Calculated properties

Within r2SCAN+rVV10, hydroxylated α-Al2O3(0001), with 15.3 bridging OH per nm² (remark: a thin slab's edges, which may be those of its other face) is found to have a valence band maximum relative to the vacuum level of -5.57 eV and a conduction band minimum relative to the vacuum level of -0.57 eV.